Calculated properties

bixbyite-phase In<sub>2</sub>O<sub>3</sub>(111) after hydroxylation, with 3.4 OH/nm² in bridging positions, Mg atom (in C5H5Mg; bonded to 5 C, and to 2 O of the surface) of the adsorbed product of the step O-H* + MgCp2 → O-Mg(C5H5)* + CpH, surface coverage 0.56 nm⁻²
functional: r2SCAN+rVV10
remark: the product may have lower forms
minimum bond distance r<sub>min</sub>(Mg–C): 2.32 Å
d<sub>max</sub>(Mg–C): 2.35 Å
shortest Mg–O_surf bond distance: 1.94 Å
Mg-O bond length to surface (max): 1.95 Å
z coordinate relative to the highest non-hydrogen atom of the slab without adsorbate: 1.4 Å

hydroxylated β-Ga<sub>2</sub>O<sub>3</sub>(010) (5.8 terminal OH/nm², 5.8 bridging OH/nm²), Mg atom (in C5H5Mg; bonded to 5 C, and to 3 O of the surface) of the adsorbed product of the step O-H* + MgCp2 → O-Mg(C5H5)* + CpH, surface coverage 0.73 nm⁻²
functional: r2SCAN+rVV10
remark: the product may have lower forms
minimum bond distance r<sub>min</sub>(Mg–C): 2.37 Å
d<sub>max</sub>(Mg–C): 2.46 Å
shortest Mg–O_surf bond distance: 1.98 Å
Mg-O bond length to surface (max): 2.10 Å
z coordinate relative to the highest non-hydrogen atom of the slab without adsorbate: 0.1 Å